Relaxed structures from a DFT study of Al on Zr's site near the interface of amorphous ZrO2 on amorphous Al2O3

They can include metastable forms and reference structures, such as a clean host or a free molecule. Learned potentials proposed many of the starting structures, and made any amorphous part.

A periodic cell (Al53O158Zr39, charge +1), relaxed in r2SCAN:
250
Lattice="11 0 0 0 11 0 0 0 23.5601" pbc="T T T"
Al 3.284 7.096 0.088
O 0.699 4.477 0.152
Zr 0.014 6.527 0.151
Zr 4.611 2.207 0.4
Zr 1.102 9.432 0.355
O 2.308 0.117 0.548
O 9.598 3.067 0.527
O 7.049 7.23 0.493
O 3.713 5.369 0.56
Zr 8.121 1.755 0.814
O 10.079 8.246 1.032
Zr 4.49 9.936 1.046
Zr 8.03 8.88 1.056
O 1.622 7.522 1.318
O 4.367 7.719 1.433
O 8.586 10.892 1.398
O 0.854 1.911 1.645
O 7.439 4.968 1.563
O 6.309 9.775 1.777
Zr 5.367 5.744 1.853
O 4.333 1.018 1.976
O 4.996 3.616 1.991
O 10.241 5.831 2.112
Zr 0.022 3.765 2.158
O 0.743 9.806 2.364
O 6.971 1.568 2.593
Zr 2.096 0.547 2.713
O 3.325 9.809 2.714
Zr 10.679 8.005 3.017
O 8.524 8.886 3.103
O 1.588 4.194 3.223
O 6.657 6.686 3.344
Zr 3.007 7.874 3.287
Zr 8.314 5.324 3.359
O 3.957 6.076 3.391
O 9.502 3.586 3.549
Zr 7.461 10.733 3.466
Zr 5.214 2.325 3.555
O 1.276 7.025 3.959
O 9.132 0.729 4.089
O 3.337 1.505 4.105
O 6.951 3.888 4.147
O 1.022 0.719 4.432
O 9.446 6.915 4.384
O 6.042 9.514 4.437
Zr 2.735 4.929 4.647
O 4.446 3.828 4.697
Zr 7.486 7.917 4.835
O 10.924 8.924 4.93
Zr 8.36 2.476 4.963
O 6.55 1.376 5.15
O 3.47 8.333 5.218
Zr 10.43 10.799 5.421
O 7.577 5.958 5.618
O 8.433 9.738 5.556
Zr 2.398 1.329 5.91
O 2.028 3.349 5.907
Zr 5.896 4.711 5.916
Zr 10.991 7.118 6.016
Zr 4.839 9.453 6.145
O 10.052 1.865 6.183
O 1.682 5.896 6.177
O 4.201 0.419 6.348
O 10.307 5.135 6.395
O 4.21 5.864 6.434
O 7.749 3.5 6.625
O 6.561 8.298 6.649
O 1.328 10.857 6.781
O 5.048 3.267 7.184
Zr 0.87 4.175 7.339
O 1.142 8.089 7.422
Zr 5.865 1.446 7.492
Zr 8.496 5.341 7.518
Zr 7.878 9.677 7.547
O 9.97 10.398 7.461
Zr 2.969 6.933 7.618
O 9.367 7.347 7.615
O 7.886 0.829 7.76
O 6.478 5.416 7.88
O 5.901 10.363 7.931
O 3.807 8.764 7.978
Zr 9.724 1.555 8.125
O 1.144 2.266 8.158
O 9.865 3.739 8.25
Zr 0.747 9.843 8.449
O 1.558 5.59 8.609
O 4.151 1.121 8.966
Zr 5.274 4.304 9.008
O 6.371 2.511 9.283
O 3.358 3.678 9.348
O 4.215 6.139 9.463
O 8.418 9.254 9.469
Zr 4.318 10.12 9.522
O 10.626 0.465 9.62
O 9.663 3.159 9.581
O 8.638 5.55 9.575
O 2.186 10.587 9.71
Zr 2.323 1.912 9.832
Zr 9.479 7.424 9.924
O 0.131 8.618 10.079
O 5.793 8.57 10.195
Zr 2.433 5.298 10.448
O 2.382 7.427 10.446
O 1.366 3.659 10.752
O 5.803 10.992 10.75
Al 9.361 4.435 10.945
Zr 5.601 1.947 11.097
O 5.483 4.117 11.097
O 10.467 5.909 11.207
Zr 4.479 7.416 11.168
Zr 7.313 9.675 11.153
O 3.654 9.287 11.443
O 3.666 1.793 11.507
Zr 10.25 0.774 11.553
O 8.44 7.87 11.578
Zr 1.565 8.925 11.648
O 8.2 0.544 11.792
O 1.24 1.394 11.771
O 10.088 2.88 11.883
O 8.104 4.546 12.178
Al 0.794 3.225 12.343
Al 6.389 4.889 12.345
O 3.303 5.883 12.251
O 6.132 6.64 12.263
O 10.899 10.042 12.387
Al 2.697 1.261 12.935
O 6.426 2.184 12.931
Al 10.747 6.255 12.934
O 1.125 7.42 13.036
Al 7.562 7.401 13.121
O 7.04 9.181 13.143
O 0.555 4.737 13.321
O 2.078 10.491 13.438
Al 8.094 1.45 13.455
O 2.08 2.858 13.592
O 9.071 6.367 13.726
O 4.223 0.671 13.808
O 9.853 0.856 13.784
Al 2.772 6.562 13.841
O 6.551 4.649 14.095
Al 8.337 4.621 14.15
O 3.572 8.201 14.072
Al 0.311 10.688 14.13
Al 5.598 1.564 14.399
O 8.679 2.898 14.387
Al 3.58 10.04 14.425
O 7.04 0.522 14.663
O 4.355 5.896 14.708
Al 6.857 9.749 14.819
Al 1.464 4.055 14.881
O 6.764 7.359 14.887
Al 10.193 2.144 15.138
O 0.792 1.16 15.191
Al 4.917 7.574 15.179
O 1.92 5.809 15.263
Al 5.344 4.629 15.356
O 5.183 9.527 15.396
O 10.75 9.63 15.409
O 5.179 2.83 15.574
O 10.809 3.798 15.603
O 8.182 9.195 15.845
O 8.388 5.213 15.979
O 3.046 10.778 15.96
Al 8.172 7.319 16.085
O 2.378 3.173 16.19
Al 2.17 1.315 16.264
O 9.944 7.08 16.4
O 9.513 1.21 16.468
Al 10.195 5.184 16.643
Al 9.271 10.41 16.578
Al 0.021 8.451 16.7
O 4.32 7.421 16.843
Al 2.197 6.231 17.004
O 5.809 4.9 17.09
Al 4.327 10.293 17.186
Al 5.452 2.412 17.341
O 1.601 7.914 17.333
O 5.256 0.74 17.423
O 7.194 2.853 17.546
Al 7.599 4.664 17.522
O 0.664 5.508 17.572
O 7.335 7.144 17.679
Al 8.438 1.644 17.763
O 10.318 9.693 17.828
O 7.988 10.957 17.849
O 2.451 1.528 17.967
Al 2.495 3.374 17.981
Al 5.598 7.626 18.011
O 9.524 4.366 18.127
O 3.154 5.182 18.079
O 5.529 9.352 18.211
O 2.959 10.057 18.404
O 4.354 3.159 18.605
Al 4.858 4.979 18.657
Al 2.118 8.638 18.876
Al 6.883 10.196 18.936
O 1.121 3.534 19.147
Al 0.096 5.038 19.244
O 9.084 2.041 19.324
O 7.561 5.101 19.27
O 5.284 6.584 19.375
Al 10.662 10.359 19.432
Al 2.646 0.481 19.467
Al 7.981 6.924 19.468
O 9.714 6.817 19.67
O 7.637 8.794 19.723
O 0.817 0.614 19.755
Al 8.763 3.818 19.782
O 0.658 8.965 19.835
O 1.091 6.211 20.195
O 3.018 7.892 20.17
O 6.662 0.396 20.292
Al 0.95 2.289 20.392
O 2.702 1.973 20.497
O 5.299 4.415 20.46
Al 3.931 3.188 20.586
Al 10.985 7.536 20.602
O 9.409 10.76 20.574
Al 8.225 1.256 20.721
O 10.206 4.213 20.748
O 3.707 10.602 20.779
Al 2.661 6.287 21.015
O 7.788 3.018 21.062
Al 5.679 6.056 21.186
O 7.248 6.905 21.212
O 2.941 4.504 21.349
Al 5.239 0.249 21.449
Al 7.214 8.646 21.431
Al 3.929 8.845 21.391
O 5.02 2.197 21.608
O 5.629 9.324 21.707
Al 6.333 3.437 21.854
O 4.288 6.924 21.95
O 0.4 2.388 22.098
O 0.058 8.056 22.305
Al 9.492 10.601 22.325
O 8.434 0.988 22.491
Al 10.301 3.821 22.555
O 6.313 5.039 22.618
O 8.378 9.258 22.597
O 1.926 6.329 22.68
O 9.383 5.479 22.943
Al 2.459 4.514 23.115
O 3.087 8.883 23.06
O 0.036 10.933 23.065
O 5.096 0.31 23.228
O 2.729 2.743 23.431
Al 1.238 1.497 23.467
O 6.558 2.669 23.509
Al 7.706 5.7 23.48

A periodic cell (Al53O158Zr39, charge -1), relaxed in r2SCAN:
250
Lattice="11 0 0 0 11 0 0 0 23.5601" pbc="T T T"
O 0.698 4.499 0.125
Al 3.272 7.128 0.093
Zr 0.016 6.551 0.163
Zr 4.623 2.246 0.429
Zr 1.1 9.462 0.377
O 9.599 3.087 0.508
O 3.727 5.401 0.545
O 7.058 7.224 0.521
O 2.306 0.14 0.561
Zr 8.121 1.77 0.803
O 10.081 8.273 1.044
Zr 4.471 9.974 1.043
Zr 8.024 8.899 1.063
O 1.651 7.548 1.272
O 8.602 10.907 1.344
O 4.373 7.766 1.418
O 7.438 4.965 1.608
O 0.845 1.928 1.653
O 6.301 9.808 1.762
Zr 5.374 5.784 1.873
O 4.328 1.056 1.985
O 5.002 3.652 1.999
Zr 0.005 3.794 2.146
O 10.236 5.846 2.106
O 0.751 9.816 2.372
O 6.948 1.586 2.534
O 3.324 9.854 2.716
Zr 2.086 0.588 2.766
O 1.641 4.296 3.037
Zr 10.658 8.04 3.05
O 8.487 8.928 3.107
Zr 3.001 7.917 3.288
Zr 8.303 5.321 3.438
O 3.962 6.13 3.374
O 6.647 6.685 3.375
Zr 7.404 10.769 3.465
Zr 5.207 2.363 3.594
O 9.51 3.574 3.557
O 1.277 7.042 3.907
O 9.11 0.681 4.111
O 3.335 1.546 4.131
O 6.956 3.87 4.207
O 9.42 6.96 4.37
O 0.998 0.718 4.462
O 6.048 9.53 4.461
Zr 2.69 4.953 4.576
O 4.433 3.891 4.698
Zr 7.486 7.931 4.873
O 10.93 8.938 4.943
Zr 8.397 2.433 4.987
O 6.554 1.337 5.059
O 3.456 8.38 5.199
Zr 10.405 10.811 5.531
O 1.848 3.37 5.619
O 7.624 5.924 5.618
O 8.475 9.669 5.636
Zr 2.347 1.373 5.983
Zr 5.896 4.766 5.96
O 1.713 5.937 6.146
Zr 10.977 7.137 6.055
O 9.999 1.821 6.24
O 10.328 5.176 6.195
Zr 4.818 9.463 6.175
O 4.171 0.436 6.37
O 4.263 5.932 6.464
O 7.816 3.397 6.693
O 6.54 8.292 6.663
O 1.292 10.831 6.781
O 5.038 3.294 7.188
Zr 0.869 4.154 7.229
O 1.155 8.103 7.439
Zr 5.785 1.432 7.546
Zr 8.653 5.147 7.524
Zr 2.958 6.939 7.645
Zr 7.843 9.703 7.598
O 9.922 10.392 7.582
O 7.788 0.807 7.739
O 9.471 7.19 7.697
O 1.672 2.289 7.9
O 6.58 5.368 7.885
O 3.804 8.769 7.986
O 5.853 10.337 7.956
O 10.157 3.701 8.185
Zr 9.54 1.738 8.291
Zr 0.712 9.864 8.47
O 1.632 5.524 8.555
O 4.161 1.066 9.023
Zr 5.318 4.325 9.033
O 6.303 2.489 9.269
O 10.925 0.765 9.523
O 3.45 3.642 9.518
O 4.242 6.125 9.476
O 8.399 9.176 9.471
O 8.668 5.353 9.59
Zr 4.327 10.075 9.575
Zr 2.284 1.867 9.822
O 2.189 10.511 9.778
Zr 9.487 7.285 9.928
O 0.082 8.591 10.044
O 9.01 2.495 10.117
O 5.789 8.546 10.229
Zr 2.421 5.272 10.415
O 2.387 7.424 10.378
O 1.305 3.627 10.67
O 5.851 10.968 10.768
Al 9.284 4.179 10.931
Zr 5.556 1.923 11.075
O 5.541 4.082 11.119
O 10.46 5.843 11.19
Zr 4.459 7.391 11.185
Zr 7.36 9.641 11.176
Zr 10.167 1.072 11.435
O 3.633 1.696 11.502
O 3.651 9.249 11.496
O 8.436 7.799 11.579
Zr 1.516 8.982 11.592
O 1.214 1.453 11.847
O 8.225 0.438 11.878
O 10.209 3.032 12.152
O 8.106 4.507 12.231
O 3.286 5.888 12.233
O 10.894 10.159 12.235
O 6.122 6.603 12.293
Al 0.935 3.288 12.363
Al 6.398 4.861 12.376
O 6.403 2.113 12.933
Al 10.753 6.245 12.886
Al 2.677 1.242 12.955
O 1.088 7.468 13.004
Al 7.565 7.357 13.117
O 7.041 9.126 13.161
O 0.781 4.852 13.287
O 2.058 10.462 13.422
Al 8.057 1.373 13.496
O 2.21 2.909 13.604
O 9.091 6.334 13.739
O 4.198 0.633 13.825
O 9.826 0.872 13.767
Al 2.684 6.559 13.8
Al 0.262 10.708 13.998
O 6.546 4.616 14.127
Al 8.339 4.577 14.146
O 3.534 8.165 14.104
Al 5.576 1.522 14.397
O 8.606 2.849 14.448
Al 3.541 10.005 14.421
O 7.002 0.463 14.704
O 4.33 5.841 14.697
Al 6.831 9.68 14.833
Al 1.513 4.098 14.876
O 6.742 7.346 14.91
O 0.814 1.196 15.099
Al 10.194 2.157 15.078
Al 4.875 7.514 15.174
O 1.922 5.853 15.299
Al 5.32 4.585 15.358
O 5.148 9.491 15.419
O 10.745 9.665 15.352
O 10.804 3.846 15.504
O 5.166 2.779 15.597
O 8.186 9.178 15.852
O 8.393 5.222 15.983
O 3.032 10.783 15.959
Al 8.175 7.301 16.078
Al 2.15 1.326 16.233
O 2.359 3.192 16.202
O 9.955 7.095 16.391
O 9.573 1.227 16.459
Al 9.284 10.426 16.533
Al 10.213 5.201 16.618
Al 0.031 8.479 16.648
O 4.274 7.361 16.849
Al 2.234 6.259 17.019
O 5.802 4.88 17.088
Al 4.314 10.286 17.174
O 1.59 7.934 17.33
Al 5.464 2.384 17.361
O 5.268 0.709 17.501
O 7.206 2.846 17.547
Al 7.597 4.664 17.509
O 0.68 5.511 17.564
Al 8.479 1.66 17.739
O 7.322 7.136 17.667
O 10.34 9.721 17.791
O 7.997 10.98 17.811
O 2.445 1.529 17.944
Al 2.491 3.374 17.986
Al 5.58 7.603 17.989
O 9.54 4.363 18.108
O 3.151 5.172 18.106
O 5.513 9.325 18.181
O 2.95 10.059 18.398
O 4.361 3.149 18.609
Al 4.861 4.969 18.661
Al 2.095 8.651 18.875
Al 6.85 10.231 18.877
O 1.111 3.53 19.145
Al 0.101 5.042 19.229
O 9.111 2.042 19.312
O 7.57 5.108 19.253
O 5.274 6.58 19.363
Al 7.975 6.947 19.446
Al 10.652 10.368 19.414
Al 2.648 0.49 19.452
O 0.819 0.615 19.746
O 9.706 6.832 19.655
O 7.635 8.837 19.676
Al 8.769 3.824 19.765
O 0.636 8.971 19.83
O 1.088 6.222 20.184
O 3.009 7.91 20.163
O 6.657 0.407 20.265
Al 0.947 2.288 20.392
O 2.701 1.985 20.479
O 5.298 4.429 20.463
Al 3.929 3.198 20.591
Al 10.972 7.538 20.602
O 9.41 10.766 20.57
Al 8.223 1.259 20.697
O 10.201 4.227 20.741
O 3.709 10.622 20.762
O 7.772 3.018 21.017
Al 2.662 6.301 21.009
Al 5.689 6.077 21.183
O 7.235 6.953 21.165
O 2.939 4.516 21.345
Al 5.238 0.273 21.444
Al 7.218 8.69 21.387
Al 3.93 8.863 21.384
O 5.025 2.21 21.593
O 5.63 9.352 21.687
Al 6.339 3.453 21.84
O 4.293 6.945 21.934
O 0.407 2.4 22.096
O 0.033 8.057 22.299
Al 9.482 10.616 22.331
O 8.426 1.01 22.465
Al 10.311 3.846 22.549
O 6.359 5.062 22.595
O 8.365 9.271 22.585
O 1.93 6.349 22.665
O 9.382 5.495 22.944
O 3.089 8.915 23.043
Al 2.465 4.54 23.12
O 0.034 10.948 23.056
O 5.089 0.341 23.224
O 2.738 2.766 23.433
Al 1.246 1.52 23.483
O 6.563 2.696 23.489
Al 7.722 5.685 23.538

A periodic cell (Al53O158Zr39, charge +1), relaxed in r2SCAN:
250
Lattice="11 0 0 0 11 0 0 0 23.5601" pbc="T T T"
O 0.718 4.476 0.085
Zr 0.033 6.504 0.168
Zr 1.13 9.443 0.276
Zr 4.613 2.215 0.426
O 2.341 0.114 0.475
O 9.604 3.058 0.492
O 3.858 5.333 0.489
O 6.953 7.136 0.517
Zr 8.098 1.771 0.781
O 9.882 8.11 0.99
Zr 7.941 8.809 1.011
Zr 4.409 9.97 1.016
O 8.485 10.876 1.344
O 1.378 7.61 1.434
O 4.323 7.706 1.439
O 0.836 1.876 1.589
O 7.47 4.906 1.581
O 6.217 9.713 1.757
Zr 5.439 5.72 1.893
O 4.321 1.003 1.986
O 4.999 3.617 2.035
Zr 10.993 3.729 2.112
O 10.231 5.708 2.075
O 0.589 9.935 2.196
O 6.96 1.607 2.579
Zr 2.013 0.554 2.721
O 3.199 9.784 2.67
O 1.693 4.212 2.929
Zr 10.685 8.107 2.897
O 8.482 8.92 3.072
Zr 3.032 7.835 3.266
Zr 7.379 10.721 3.311
Zr 8.381 5.308 3.391
O 4.003 6.056 3.393
O 6.718 6.65 3.355
Zr 5.173 2.331 3.603
O 9.54 3.517 3.583
O 1.291 6.947 3.911
O 3.289 1.54 4.108
O 8.973 0.574 4.239
O 6.993 3.888 4.203
O 9.533 6.948 4.295
O 0.948 0.718 4.414
Zr 2.699 4.814 4.49
O 6.139 9.596 4.509
O 0.108 9.01 4.745
O 4.446 3.833 4.794
Zr 7.568 7.897 4.869
Zr 8.369 2.416 4.979
O 6.409 1.492 5.174
O 3.508 8.309 5.174
Zr 10.4 10.746 5.528
O 1.71 3.347 5.587
O 7.72 5.921 5.628
O 8.699 9.364 5.747
Zr 0.266 7.159 5.752
Zr 2.31 1.373 5.931
Zr 5.997 4.733 5.971
O 1.881 5.872 6.097
O 10.075 1.824 6.193
Zr 4.85 9.403 6.177
O 4.163 0.388 6.379
O 10.412 5.447 6.463
O 4.429 5.917 6.616
O 6.521 8.244 6.63
O 7.956 3.434 6.695
O 1.31 10.813 6.72
Zr 5.846 1.337 7.31
O 5.185 3.284 7.281
Zr 0.894 4.164 7.279
O 7.817 0.695 7.397
O 1.12 8.061 7.375
Zr 8.697 5.242 7.612
Zr 3.039 6.899 7.625
O 9.983 10.383 7.584
Zr 7.934 9.482 7.653
O 1.791 2.322 7.889
O 6.671 5.384 7.908
O 8.982 7.46 7.987
O 3.773 8.773 7.988
O 5.903 10.296 7.982
Zr 9.448 1.734 8.113
O 10.181 3.664 8.281
Zr 0.775 9.851 8.413
O 1.752 5.502 8.558
Zr 5.366 4.422 9.024
O 4.347 1.185 9.09
O 6.601 2.347 9.21
O 10.766 0.874 9.491
O 4.296 6.16 9.511
Zr 4.366 10.143 9.524
O 8.01 2.473 9.577
O 3.568 3.647 9.599
O 8.746 5.442 9.649
O 8.506 9.501 9.645
O 2.237 10.676 9.631
Zr 2.344 1.902 9.806
Zr 9.466 7.472 9.992
O 0.155 8.684 10.069
O 5.795 8.577 10.22
Zr 2.493 5.254 10.464
O 2.386 7.385 10.486
O 1.366 3.638 10.678
O 5.777 10.983 10.89
O 5.773 4.084 11.017
Al 9.364 4.521 11.037
Zr 5.532 1.937 11.053
Zr 4.476 7.449 11.215
Zr 7.306 9.705 11.238
O 10.47 6.007 11.275
Zr 10.216 0.774 11.425
O 3.618 9.304 11.429
O 3.622 1.752 11.533
O 10.067 2.941 11.577
O 8.345 7.85 11.598
Zr 1.553 8.9 11.669
O 1.163 1.408 11.831
O 8.218 0.514 11.874
Al 0.751 3.221 12.274
O 8.173 4.651 12.313
O 3.324 5.831 12.272
O 6.098 6.626 12.316
O 10.877 10.055 12.329
Al 6.437 4.89 12.385
O 6.382 2.171 12.906
Al 2.645 1.271 12.961
Al 10.733 6.289 13.003
O 1.145 7.415 13.084
Al 7.531 7.408 13.169
O 7.018 9.175 13.217
O 0.439 4.693 13.307
O 2.059 10.467 13.428
Al 8.084 1.464 13.453
O 2.07 2.914 13.545
O 9.895 0.943 13.712
O 4.174 0.689 13.848
Al 2.787 6.545 13.845
O 9.07 6.467 13.823
O 3.604 8.19 14.038
O 6.54 4.621 14.132
Al 0.286 10.718 14.07
Al 8.339 4.647 14.204
Al 5.576 1.574 14.384
O 8.684 2.914 14.372
Al 3.564 10.037 14.425
O 7.03 0.55 14.681
O 4.334 5.879 14.734
Al 1.444 4.044 14.859
O 6.74 7.326 14.923
Al 6.842 9.784 14.863
O 0.813 1.174 15.148
Al 10.205 2.162 15.112
O 1.888 5.798 15.242
Al 4.917 7.561 15.18
Al 5.323 4.61 15.377
O 5.165 9.536 15.416
O 10.726 9.66 15.37
O 5.17 2.808 15.601
O 10.807 3.804 15.623
O 8.172 9.194 15.858
O 8.397 5.216 15.997
O 3.024 10.754 15.97
Al 8.191 7.311 16.06
O 2.371 3.166 16.168
Al 2.167 1.306 16.25
O 9.527 1.219 16.433
O 9.958 7.092 16.41
Al 9.274 10.422 16.559
Al 10.203 5.195 16.659
Al 0.026 8.477 16.666
O 4.3 7.419 16.836
Al 2.191 6.234 16.984
O 5.806 4.907 17.093
Al 4.317 10.27 17.183
O 1.601 7.926 17.307
Al 5.458 2.381 17.359
O 5.264 0.706 17.484
Al 7.588 4.689 17.538
O 7.196 2.862 17.56
O 0.665 5.529 17.591
Al 8.466 1.669 17.739
O 7.35 7.118 17.663
O 10.334 9.713 17.804
O 7.991 10.987 17.813
O 2.44 1.524 17.951
Al 2.485 3.369 17.959
Al 5.606 7.6 17.982
O 9.519 4.374 18.131
O 3.142 5.175 18.052
O 5.524 9.322 18.195
O 2.957 10.05 18.41
O 4.337 3.149 18.584
Al 4.835 4.966 18.639
Al 2.107 8.633 18.863
Al 6.857 10.231 18.876
O 1.115 3.54 19.132
O 9.124 2.031 19.304
Al 0.094 5.05 19.257
O 7.568 5.115 19.291
O 5.275 6.568 19.343
Al 8.015 6.951 19.437
Al 10.655 10.355 19.422
Al 2.64 0.486 19.454
O 7.668 8.838 19.648
O 0.813 0.607 19.739
O 9.742 6.816 19.659
Al 8.764 3.811 19.769
O 0.65 8.958 19.827
O 3.007 7.89 20.167
O 6.662 0.401 20.263
O 1.085 6.196 20.257
Al 0.932 2.286 20.365
O 5.286 4.401 20.429
O 2.686 1.978 20.484
Al 3.914 3.189 20.582
Al 10.989 7.539 20.62
O 9.406 10.748 20.572
Al 8.234 1.242 20.687
O 10.202 4.204 20.735
O 3.703 10.623 20.77
O 7.773 2.986 21.01
Al 2.671 6.288 21.026
Al 5.756 6.038 21.11
O 7.266 6.966 21.147
Al 7.221 8.698 21.344
Al 3.948 8.874 21.335
Al 5.244 0.272 21.437
O 2.939 4.513 21.354
O 5.011 2.194 21.591
O 5.637 9.351 21.653
Al 6.332 3.422 21.812
O 4.369 6.918 21.881
O 0.401 2.376 22.073
O 0.094 8.06 22.322
Al 9.467 10.598 22.329
O 8.42 0.995 22.468
Al 10.32 3.824 22.528
O 6.413 5.031 22.52
O 8.34 9.256 22.578
O 2.023 6.375 22.754
O 9.395 5.476 22.927
O 3.152 8.856 23.035
O 0.032 10.923 23.021
Al 2.498 4.52 23.128
O 5.114 0.323 23.225
Al 1.258 1.492 23.424
O 2.744 2.746 23.429
O 6.543 2.693 23.491
Al 7.732 5.644 23.506
Al 3.531 7.053 23.514
